According to r2SCAN, the complex formed by gallium-site magnesium and gallium-site germanium in GaN (charge 0, C1 symmetry, local vibrational mode: the 3rd highest of 4, in a phonon gap) has a share of the mode's kinetic energy (on the defect's Mg) of 0.41, a share of the mode's kinetic energy (on a nearby Ga, the highest in share of 3 such) of 0.09, a share of the mode's kinetic energy (on a nearby Ga, the 2nd highest in share of 3 such) of 0.08, a share of the mode's kinetic energy (on an N 2.02 Å from the defect's Mg) of 0.04, a share of the mode's kinetic energy (on a nearby Ga, the 3rd highest in share of 3 such) of 0.03 and a share of the mode's kinetic energy (on a nearby Ge) of 0.02.

According to r2SCAN, the complex formed by phosphorus-site oxygen and indium-site beryllium in InP (charge 0, C3v symmetry, local vibrational mode: the 2nd highest of 8, 2-fold degenerate) has a share of the mode's kinetic energy (on the defect's O) of 0.92.